Relaxed structures from a DFT study of interstitial O near the interface of Al2O3 on Ga-terminated GaAs(001)

They can include metastable forms and reference structures, such as a clean host or a free molecule. Learned potentials proposed many of the starting structures, and made any amorphous part.

A periodic cell (Al56As48Ga56H2O96, charge -2), relaxed in r2SCAN:
258
Lattice="11.3358 0 0 0 11.3358 0 -0.0466 0.1965 31.2178" pbc="T T T"
Ga 8.611 8.634 0.083
Ga 8.053 2.721 0.217
Ga 2.467 8.715 0.281
Ga 0.066 11.226 0.294
Ga 5.667 5.348 0.381
Ga 5.221 0.458 0.492
Ga 2.904 3.034 0.881
As 9.717 4.298 1.334
As 6.96 7.248 1.439
As 1.172 7.026 1.477
As 4.04 10.048 1.684
As 9.847 10.017 1.722
As 1.311 1.456 1.779
As 6.923 1.435 1.881
As 4.327 4.43 2.134
Ga 11.195 3.026 2.942
Ga 8.4 5.774 2.865
Ga 0 8.513 2.996
Ga 5.592 8.626 2.983
Ga 2.668 5.975 3.075
Ga 8.45 0.039 3.17
Ga 2.735 0.09 3.203
Ga 5.702 2.929 3.382
As 1.311 4.389 4.447
As 9.823 7.148 4.417
As 9.839 1.593 4.477
As 4.179 7.274 4.514
As 1.296 9.991 4.539
As 6.982 9.98 4.532
As 4.162 1.499 4.627
As 7.131 4.452 4.574
Ga 11.249 0.136 5.887
Ga 2.706 2.972 5.92
Ga 5.593 5.824 5.899
Ga 11.231 5.772 5.877
Ga 8.431 8.547 5.883
Ga 2.76 8.644 5.945
Ga 5.603 0.079 5.978
Ga 8.478 2.977 5.957
As 4.174 4.385 7.317
As 1.328 7.194 7.328
As 9.839 10.022 7.301
As 1.324 1.522 7.36
As 7.029 1.546 7.35
As 9.874 4.37 7.387
As 7.009 7.188 7.373
As 4.175 10.023 7.4
Ga 8.448 0.102 8.73
Ga 5.584 2.959 8.744
Ga 2.767 5.798 8.733
Ga 11.263 8.628 8.743
Ga 2.753 0.111 8.781
Ga 11.259 2.934 8.782
Ga 8.424 5.763 8.776
Ga 5.601 8.607 8.787
As 1.364 4.363 10.145
As 4.189 1.526 10.179
As 9.844 1.494 10.202
As 7.004 4.347 10.211
As 4.165 7.205 10.203
As 9.838 7.207 10.171
As 1.346 10.019 10.221
As 7.041 10.04 10.167
Ga 11.291 5.788 11.534
Ga 5.631 0.105 11.579
Ga 11.276 0.11 11.642
Ga 2.747 2.939 11.557
Ga 8.398 2.878 11.618
Ga 5.597 5.802 11.606
Ga 8.431 8.623 11.597
Ga 2.765 8.607 11.668
As 9.896 4.327 12.914
As 1.374 1.55 13.041
As 4.143 4.357 12.951
As 1.321 7.139 13.049
As 6.982 7.267 13.034
As 4.253 10.052 13.034
As 6.989 1.468 13.099
As 9.87 9.988 13.052
Ga 8.486 5.773 14.229
Ga 2.88 0.177 14.425
Ga 5.485 2.957 14.395
Ga 11.277 2.995 14.434
Ga 2.772 5.712 14.439
Ga 11.302 8.599 14.496
Ga 8.429 11.325 14.496
Ga 5.544 8.62 14.582
As 6.993 4.452 15.564
As 9.874 1.499 15.8
As 9.833 7.045 15.821
As 1.584 9.978 15.772
As 4.001 7.201 15.883
As 4.117 1.656 15.986
As 1.364 4.317 15.96
As 7.084 9.957 16.086
Ga 8.222 2.906 16.881
Ga 0.228 0.195 16.974
Ga 5.615 5.824 17.028
Ga 5.811 0.403 17.216
Ga 0.164 5.973 17.324
Ga 8.204 8.014 17.346
Ga 2.384 2.725 17.621
Ga 2.645 8.582 17.686
O 6.994 1.786 17.869
O 6.663 7.151 17.949
O 0.906 7.675 17.9
H 5.024 4.767 18.021
O 1.292 1.234 18.195
O 8.704 3.707 18.445
O 11.175 10.395 18.414
O 4.309 8.377 18.632
O 4.78 11.238 18.676
Al 11.108 8.691 18.817
O 11.26 5.073 18.922
O 9.433 7.986 18.858
O 2.833 3.884 19.022
O 2.328 9.975 19.221
Al 7.538 2.422 19.493
Al 5.81 7.601 19.545
Al 1.12 11.282 19.565
Al 10.035 3.86 19.668
Al 4.042 9.733 19.788
Al 5.199 0.786 20.104
O 6.386 3.764 20.082
Al 4.369 4.045 20.136
Al 1.386 4.749 20.149
O 4.902 6.03 20.24
O 6.912 0.751 20.297
O 9.141 2.28 20.272
O 1.88 6.602 20.294
O 0.343 3.157 20.351
O 7.336 6.881 20.395
O 6.087 9.3 20.374
Al 8.876 7.663 20.576
O -0.006 8.594 20.589
O 4.345 2.224 20.709
O 9.051 4.888 20.85
Al 7.241 5.172 20.819
O 10.898 11.259 20.751
O 1.852 0.884 21.01
Al 3.454 6.683 21.076
O 8.735 9.343 21.095
O 3.872 8.425 21.154
Al 7.324 10.478 21.177
O 4.277 11.002 21.167
Al 9.744 1.109 21.333
O 3.052 4.651 21.315
Al 0.571 7.067 21.429
O 0.311 5.277 21.648
Al 10.398 9.789 21.586
Al 0.903 2.215 21.691
Al 3.385 1.163 21.832
O 9.897 7.114 22.022
O 8.568 0.216 22.19
Al 5.011 9.247 22.288
Al 9.993 5.235 22.387
O 6.789 5.19 22.535
O 10.765 1.813 22.602
O 2.156 2.75 22.848
O 6.463 10.311 22.808
O 3.525 6.548 22.945
O 1.053 7.651 23.046
O 6.05 7.849 23.017
Al 2.953 4.523 23.11
O 6.686 2.089 23.246
O 9.036 3.818 23.292
Al 5.396 6.165 23.324
O 10.766 9.672 23.308
O 3.995 0.796 23.445
Al 7.252 3.773 23.532
O 4.644 4.368 23.574
O 3.726 9.357 23.628
Al 7.67 0.31 23.733
Al 10.641 7.595 23.833
Al 2.621 7.873 23.908
Al 9.85 2.42 23.997
O 10.644 5.802 23.995
Al 7.159 8.808 24.097
Al 5.355 1.554 24.249
O 1.518 0.641 24.272
O 8.259 10.154 24.531
Al 0.4 10.631 24.466
Al 3.079 10.857 24.471
Al 1.575 2.59 24.64
O 8.794 7.79 24.632
O 2.062 4.44 24.68
O 8.766 1.35 24.81
O 11.179 3.052 24.916
O 1.762 9.612 25.015
O 5.29 6.27 25.065
O 6.425 0.432 25.178
O 6.833 4.2 25.172
Al 5.038 4.413 25.352
Al 10.918 4.773 25.353
O 4.692 2.596 25.455
Al 9.488 9.366 25.497
O 2.31 7.119 25.592
O 11.008 8.137 25.573
O 6.115 8.923 25.615
O 10.618 10.76 25.801
O 3.99 11.364 25.938
O 9.4 5.101 26.255
Al 5.87 7.291 26.345
Al 1.309 8.425 26.29
Al 7.773 1.081 26.397
O 2.045 2.257 26.371
Al 2.292 5.43 26.414
Al 5.63 10.475 26.39
Al 8.996 7.063 26.487
Al 3.73 1.719 26.588
O 3.893 4.717 26.644
Al 7.599 4.53 26.798
O 0.556 5.125 26.767
O 7.375 6.507 26.755
O 7.835 2.7 26.995
O 8.877 8.876 27.067
Al 10.548 11.091 27.534
O 4.642 7.215 27.596
O 6.656 11.444 27.592
O 9.051 0.63 27.754
Al 0.857 2.265 27.752
O 2.088 9.019 27.769
O 10.629 3.022 27.881
O 6.13 4.677 27.897
O 4.791 9.812 27.866
O 0.714 0.532 28.018
Al 10.345 5.058 27.97
O 9.97 6.875 27.985
O 4.346 1.673 28.209
Al 4.475 5.503 28.244
Al 8.957 2.584 28.376
O 2.601 5.617 28.409
Al 3.724 8.487 28.412
O 11.016 9.684 28.445
O 8.629 4.394 28.593
Al 9.662 8.545 28.743
Al 4.772 11.293 28.789
Al 1.418 10.336 28.939
O 1.859 2.906 29.056
Al 7.646 11.426 29.209
O 2.99 11.326 29.306
Al 7.045 5.15 29.407
Al 3.119 1.764 29.52
Al 1.605 4.737 29.573
O 11.208 5.18 29.553
O 8.378 9.828 29.665
O 8.254 1.785 29.85
O 5.257 5.847 29.846
O 8.08 6.376 30.149
O 3.434 8.476 30.081
O 5.967 11.428 30.082
H 10.725 0.913 30.353
O 10.039 7.98 30.475
Ga 9.861 6.107 30.591
O 1.149 10.138 30.716
O 6.743 4.115 30.868
O 3.941 1.997 31.04
O 2.217 4.59 31.138

A periodic cell (Al56As48Ga56H2O96, charge -2), relaxed in r2SCAN:
258
Lattice="11.3358 0 0 0 11.3358 0 -0.0466 0.1965 31.2178" pbc="T T T"
Ga 8.124 2.692 0.144
O 1.951 4.192 0.122
Ga 2.631 8.747 0.143
Ga 0.336 5.197 0.286
Ga 0.013 11.004 0.263
Ga 5.406 0.411 0.444
Ga 2.864 2.808 1
As 9.818 4.108 1.465
As 1.372 7.11 1.54
As 9.72 9.707 1.522
As 4.164 10.007 1.65
As 1.296 1.219 1.819
As 6.738 6.857 1.82
As 7.081 1.389 1.861
As 4.367 4.305 2.012
Ga 8.517 5.662 3.005
Ga 11.252 8.535 2.972
Ga 11.23 2.784 3.061
Ga 2.796 5.828 3.102
Ga 5.631 8.616 3.083
Ga 8.639 11.219 3.067
Ga 2.821 11.323 3.218
Ga 5.782 2.863 3.316
As 1.363 4.284 4.44
As 9.92 7.08 4.465
As 4.22 7.196 4.548
As 1.367 9.87 4.527
As 7.082 9.965 4.527
As 4.246 1.438 4.599
As 9.866 1.424 4.557
As 7.188 4.317 4.613
Ga 2.781 2.891 5.916
Ga 5.657 5.737 5.914
Ga 11.313 5.683 5.905
Ga 8.478 8.488 5.893
Ga -0.008 11.346 5.913
Ga 8.515 2.851 6.007
Ga 2.786 8.54 5.982
Ga 5.671 11.361 5.978
As 4.223 4.313 7.325
As 9.892 9.937 7.325
As 1.383 1.449 7.352
As 7.063 1.463 7.398
As 9.917 4.292 7.385
As 1.369 7.111 7.369
As 7.056 7.126 7.371
As 4.22 9.96 7.381
Ga 5.622 2.899 8.77
Ga 11.309 2.863 8.779
Ga 2.82 5.725 8.757
Ga 8.47 5.7 8.778
Ga 5.639 8.553 8.784
Ga 11.299 8.553 8.776
Ga 2.805 11.382 8.782
Ga 8.499 11.363 8.754
As 1.394 4.304 10.147
As 9.883 1.446 10.204
As 4.218 1.471 10.187
As 7.038 4.304 10.214
As 9.863 7.149 10.185
As 4.201 7.162 10.204
As 1.38 9.973 10.222
As 7.072 9.982 10.172
Ga -0.014 5.738 11.541
Ga 8.431 2.837 11.619
Ga 2.772 2.888 11.564
Ga 5.631 5.767 11.612
Ga 8.456 8.576 11.609
Ga 5.662 11.394 11.584
Ga 2.793 8.567 11.673
Ga 11.308 11.404 11.65
As 4.158 4.329 12.936
As 9.913 4.297 12.915
As 1.391 1.519 13.047
As 1.338 7.109 13.046
As 6.998 7.241 13.039
As 4.27 10.021 13.032
As 7.009 1.439 13.091
As 9.887 9.96 13.052
Ga 8.501 5.75 14.229
Ga 2.904 0.157 14.427
Ga 5.5 2.937 14.381
Ga 11.293 2.978 14.436
Ga 2.798 5.692 14.435
Ga -0.022 8.574 14.499
Ga 8.44 11.303 14.498
Ga 5.545 8.592 14.592
As 6.988 4.447 15.546
As 9.877 1.493 15.789
As 9.818 7.049 15.819
As 1.585 9.976 15.769
As 3.985 7.199 15.88
As 4.115 1.664 15.969
As 1.358 4.33 15.953
As 7.071 9.963 16.085
Ga 8.229 2.915 16.86
Ga 0.234 0.209 16.965
Ga 5.601 5.822 17.014
Ga 5.806 0.429 17.215
Ga 0.152 6.003 17.317
Ga 8.178 8.032 17.342
Ga 2.368 2.749 17.619
Ga 2.594 8.64 17.722
O 6.994 1.811 17.84
O 6.636 7.159 17.925
O 0.869 7.714 17.9
H 5.02 4.767 18.005
O 1.282 1.258 18.186
O 8.692 3.747 18.408
O 11.165 10.422 18.403
O 4.266 8.411 18.601
O 4.731 11.321 18.66
Al 11.071 8.728 18.826
O 11.238 5.117 18.912
O 9.397 8.028 18.85
O 2.814 3.923 18.996
O 2.323 10.02 19.223
Al 7.502 2.465 19.471
Al 5.778 7.654 19.513
Al 1.089 11.311 19.57
Al 10.004 3.903 19.65
Al 4.074 9.789 19.76
Al 5.152 0.861 20.098
O 6.348 3.807 20.053
Al 4.311 4.101 20.14
Al 1.346 4.805 20.154
O 4.836 6.074 20.237
O 6.093 9.38 20.192
O 6.865 0.816 20.266
O 9.101 2.336 20.255
O 0.311 3.203 20.338
O 1.824 6.683 20.296
O 7.285 6.937 20.378
Al 8.827 7.716 20.565
O 11.29 8.666 20.595
O 4.287 2.278 20.728
O 10.843 11.312 20.725
O 9.008 4.945 20.809
Al 7.197 5.224 20.782
O 1.802 0.92 21.016
Al 3.397 6.767 21.075
O 3.885 8.495 21.133
O 8.687 9.386 21.107
Al 7.257 10.511 21.121
O 4.256 11.05 21.155
Al 9.692 1.157 21.315
O 2.96 4.698 21.287
Al 0.507 7.126 21.436
O 0.275 5.322 21.643
Al 10.352 9.858 21.603
Al 0.86 2.264 21.688
Al 3.335 1.178 21.831
O 9.863 7.148 21.978
O 8.497 0.27 22.153
Al 9.944 5.281 22.361
Al 4.87 9.312 22.382
O 6.717 5.247 22.489
O 10.714 1.868 22.579
O 6.386 10.338 22.757
O 2.082 2.806 22.867
O 3.408 6.627 22.943
O 5.949 7.905 22.985
Al 2.835 4.581 23.081
O 0.949 7.722 23.057
O 6.578 2.128 23.15
O 8.963 3.874 23.225
Al 5.303 6.225 23.275
O 10.711 9.802 23.322
O 3.898 0.784 23.449
Al 7.175 3.798 23.43
O 4.547 4.44 23.475
Al 7.612 0.39 23.696
O 3.572 9.403 23.674
Al 10.549 7.623 23.822
Al 9.822 2.522 23.952
O 10.584 5.825 23.975
Al 2.466 7.929 23.997
Al 7.137 8.862 24.002
Al 5.269 1.585 24.181
O 1.435 0.72 24.344
O 8.72 7.877 24.462
O 8.175 10.244 24.507
Al 0.286 10.726 24.557
Al 2.96 10.895 24.559
O 8.678 1.499 24.73
Al 1.526 2.641 24.692
O 2.023 4.496 24.694
O 11.124 3.116 24.927
O 5.214 6.305 25.029
O 6.381 0.551 25.137
O 6.705 4.196 25.068
O 1.622 9.705 25.149
Al 4.913 4.44 25.231
O 4.567 2.635 25.355
Al 10.844 4.834 25.383
O 10.866 8.129 25.549
O 6.079 8.977 25.524
Al 9.396 9.413 25.451
O 2.167 7.239 25.659
O 10.471 10.81 25.868
O 3.984 11.39 25.969
O 9.298 5.154 26.172
Al 7.815 1.348 26.339
Al 5.873 7.351 26.264
Al 5.708 10.55 26.31
O 2.025 2.262 26.438
Al 2.229 5.548 26.397
Al 9.073 7.051 26.429
Al 1.1 8.571 26.521
Al 3.732 1.755 26.587
O 3.857 4.719 26.587
Al 7.532 4.702 26.564
O 7.383 6.56 26.599
O 0.5 5.218 26.756
O 7.867 2.981 27.016
O 8.778 8.808 26.983
O 6.781 0.254 27.514
O 9.185 1.054 27.537
O 4.791 7.208 27.641
Al 10.402 11.048 27.695
O 2.356 9.116 27.759
Al 0.928 2.275 27.891
O 6.182 4.791 27.91
O 10.063 6.908 27.934
O 5.026 9.844 27.857
O 10.813 3.218 28.049
O -0.025 9.414 27.98
Al 4.436 5.48 28.116
O 0.642 0.529 28.169
O 4.517 1.733 28.158
Al 10.62 5.225 28.232
O 2.565 5.835 28.2
Al 9.112 2.788 28.308
Al 3.908 8.536 28.389
Al 9.685 8.608 28.581
Al 5.021 11.366 28.706
Al 1.587 10.388 28.815
O 8.892 4.575 28.863
Al 7.914 0.311 29.021
O 9.205 10.422 28.994
O 2.103 2.937 29.072
Al 7.245 5.02 29.288
O 3.176 11.356 29.251
Al 3.342 1.784 29.509
Al 2.203 4.787 29.587
O 0.387 5.341 29.652
O 8.417 1.924 29.771
O 4.138 4.94 29.834
O 6.217 11.466 30.02
O 6.618 6.478 30.072
O 9.174 7.996 30.15
O 3.7 8.366 30.087
H 10.797 0.926 30.472
O 1.219 10.045 30.562
O 6.785 4.038 30.707
Ga 7.747 7.624 31.039
O 4.044 1.939 31.094
Ga 5.395 5.294 31.192

A periodic cell (Al56As48Ga56H2O96), relaxed in HSE06:
258
Lattice="11.3358 0 0 0 11.3358 0 -0.0466 0.1965 31.2178" pbc="T T T"
Ga 8.642 8.662 0.129
Ga 8.119 2.788 0.227
O 1.739 4.07 0.249
Ga 2.562 8.83 0.231
Ga 0.117 11.25 0.309
Ga 5.265 0.464 0.487
Ga 5.831 5.486 0.476
Ga 2.856 2.878 0.982
As 9.804 4.303 1.372
As 1.258 7.154 1.477
As 7.085 7.279 1.555
As 4.105 10.046 1.708
As 9.874 10.039 1.722
As 1.322 1.321 1.924
As 6.955 1.484 1.864
As 4.342 4.406 2.011
Ga 8.48 5.744 2.946
Ga 11.209 2.969 2.983
Ga 5.609 8.611 3.035
Ga 2.68 5.849 3.056
Ga 11.285 8.536 3.05
Ga 8.449 0.05 3.176
Ga 2.782 11.338 3.301
Ga 5.697 2.946 3.37
As 9.842 1.562 4.504
As 1.314 4.347 4.457
As 9.859 7.128 4.468
As 4.158 7.225 4.479
As 7.001 9.977 4.54
As 4.195 1.491 4.635
As 7.14 4.429 4.582
As 1.316 9.917 4.588
Ga 11.256 0.1 5.912
Ga 2.729 2.946 5.945
Ga 11.27 5.747 5.924
Ga 5.591 5.8 5.904
Ga 8.441 8.542 5.916
Ga 5.625 0.072 6.006
Ga 8.476 2.946 5.985
Ga 2.777 8.574 5.99
As 4.187 4.364 7.329
As 9.851 9.999 7.325
As 1.333 1.498 7.361
As 7.041 1.524 7.38
As 9.881 4.348 7.392
As 1.348 7.154 7.373
As 7.006 7.173 7.367
As 4.187 9.999 7.397
Ga 2.761 0.086 8.792
Ga 8.461 0.081 8.762
Ga 5.591 2.94 8.77
Ga 11.266 2.909 8.796
Ga 8.426 5.746 8.784
Ga 2.787 5.762 8.776
Ga 5.608 8.592 8.804
Ga 11.273 8.604 8.774
As 4.191 1.505 10.188
As 9.854 1.48 10.216
As 1.367 4.334 10.16
As 7.01 4.335 10.219
As 4.177 7.19 10.217
As 9.837 7.187 10.18
As 1.355 10.003 10.23
As 7.046 10.021 10.18
Ga 11.293 5.77 11.547
Ga 5.634 0.089 11.594
Ga 2.75 2.915 11.578
Ga 8.401 2.866 11.63
Ga 5.607 5.79 11.626
Ga 8.433 8.604 11.615
Ga 11.286 0.095 11.658
Ga 2.77 8.591 11.683
As 9.892 4.317 12.922
As 4.145 4.347 12.96
As 4.253 10.036 13.043
As 1.376 1.534 13.059
As 6.989 1.46 13.105
As 1.323 7.127 13.054
As 6.984 7.255 13.053
As 9.875 9.975 13.055
Ga 8.487 5.761 14.248
Ga 2.884 0.162 14.439
Ga 5.485 2.948 14.407
Ga 11.273 2.989 14.439
Ga 2.772 5.703 14.451
Ga 11.303 8.587 14.503
Ga 8.431 11.315 14.493
Ga 5.542 8.612 14.598
As 6.989 4.444 15.584
As 9.868 1.492 15.798
As 9.831 7.046 15.831
As 1.578 9.967 15.781
As 3.997 7.195 15.902
As 4.117 1.645 15.992
As 1.353 4.317 15.959
As 7.085 9.957 16.082
Ga 8.22 2.892 16.897
Ga 0.221 0.196 16.975
Ga 5.621 5.828 17.052
Ga 5.818 0.4 17.226
Ga 0.16 5.982 17.331
Ga 8.202 8.03 17.348
Ga 2.38 2.721 17.599
Ga 2.643 8.586 17.685
O 6.994 1.781 17.894
O 0.899 7.687 17.906
O 6.663 7.168 17.959
H 5.034 4.758 18.055
O 1.291 1.237 18.183
O 11.168 10.416 18.433
O 8.707 3.689 18.463
O 4.313 8.394 18.647
O 4.801 11.224 18.691
Al 11.103 8.71 18.813
O 11.251 5.082 18.928
O 9.423 8.025 18.862
O 2.829 3.884 18.99
O 2.322 9.986 19.21
Al 7.548 2.44 19.503
Al 5.817 7.621 19.548
Al 1.121 11.293 19.549
Al 10.029 3.873 19.686
Al 4.021 9.753 19.784
Al 5.219 0.785 20.106
O 6.389 3.783 20.085
Al 4.383 4.046 20.07
Al 1.38 4.751 20.125
O 4.922 6.063 20.23
O 6.927 0.754 20.323
O 9.133 2.305 20.314
O 0.34 3.169 20.348
O 1.874 6.599 20.283
O 7.349 6.908 20.402
O 6.078 9.306 20.451
Al 8.882 7.699 20.581
O -0.02 8.6 20.588
O 4.355 2.227 20.68
Al 7.239 5.198 20.813
O 10.9 11.285 20.781
O 9.047 4.905 20.87
O 1.857 0.885 20.995
Al 3.46 6.703 21.028
O 8.741 9.374 21.122
O 3.835 8.449 21.155
Al 7.335 10.508 21.215
O 4.285 11.016 21.176
O 3.071 4.651 21.253
Al 9.737 1.126 21.359
Al 0.566 7.07 21.41
Al 10.411 9.803 21.593
Al 0.895 2.204 21.663
O 0.311 5.289 21.658
Al 3.391 1.182 21.808
O 9.898 7.134 22.038
O 8.566 0.25 22.239
Al 5.028 9.273 22.236
Al 9.995 5.264 22.396
O 6.77 5.211 22.532
O 10.766 1.851 22.62
O 2.162 2.739 22.808
O 6.474 10.329 22.849
O 3.54 6.555 22.894
Al 2.972 4.477 23.004
O 1.049 7.686 23.013
O 6.046 7.877 23.027
O 6.676 2.11 23.269
O 9.017 3.861 23.33
Al 5.388 6.196 23.296
O 10.754 9.695 23.326
O 3.988 0.845 23.444
Al 7.226 3.795 23.515
O 4.63 4.371 23.563
O 3.729 9.401 23.59
Al 7.667 0.363 23.771
Al 10.648 7.625 23.824
Al 2.649 7.922 23.779
Al 9.847 2.465 24.004
O 10.636 5.827 24.027
Al 7.144 8.877 24.076
O 1.499 0.682 24.27
Al 5.333 1.607 24.27
Al 3.087 10.888 24.442
Al 0.387 10.666 24.472
Al 1.55 2.564 24.604
O 2.062 4.431 24.551
O 8.802 7.832 24.649
O 8.244 10.204 24.579
O 8.762 1.416 24.856
O 11.175 3.093 24.942
O 5.264 6.281 25.049
O 1.769 9.682 24.996
O 6.427 0.513 25.22
O 6.774 4.19 25.167
Al 4.968 4.452 25.336
Al 10.873 4.802 25.398
O 4.644 2.649 25.482
O 2.334 7.18 25.457
Al 9.488 9.39 25.495
O 11.027 8.169 25.567
O 6.115 8.955 25.607
O 10.617 10.779 25.825
O 4 11.388 25.918
Al 2.259 5.46 25.994
Al 1.34 8.461 26.215
O 9.399 5.111 26.333
Al 5.856 7.326 26.307
Al 7.795 1.178 26.436
O 2.032 2.288 26.366
Al 5.666 10.523 26.365
Al 8.989 7.098 26.477
Al 3.704 1.713 26.588
O 3.776 4.858 26.637
Al 7.588 4.589 26.695
O 0.646 5.237 26.72
O 7.36 6.494 26.686
O 7.911 2.812 27.07
O 8.885 8.899 27.082
O 4.626 7.225 27.573
Al 10.543 11.082 27.558
O 6.69 11.498 27.613
O 2.099 9.017 27.725
O 9.084 0.698 27.799
Al 0.88 2.276 27.77
O 4.843 9.837 27.835
O 6.133 4.665 27.941
O 0.711 0.537 28.02
O 10.705 3.142 27.964
O 9.953 6.905 27.979
Al 10.439 5.167 28.096
O 4.364 1.676 28.197
Al 4.527 5.523 28.218
Al 9.04 2.668 28.436
Al 3.755 8.542 28.371
O 11.016 9.686 28.499
O 8.767 4.499 28.808
Al 9.659 8.537 28.752
Al 4.849 11.314 28.758
Al 1.44 10.339 28.91
O 1.877 2.825 29.111
O 3.139 5.297 29.172
Al 7.702 11.463 29.22
Al 7.174 5.076 29.325
O 3.041 11.291 29.27
Al 3.156 1.713 29.52
O 0.166 5.366 29.56
O 6.857 6.785 29.633
O 8.436 9.851 29.706
Al 1.754 4.557 29.797
O 8.289 1.862 29.877
O 5.488 6.28 29.909
O 3.452 8.5 30.032
O 6.015 11.452 30.08
H 10.764 0.973 30.399
O 9.804 7.724 30.456
O 1.179 10.162 30.696
O 6.882 4.317 30.887
O 3.935 1.957 31.054
Ga 10.879 6.258 31.119
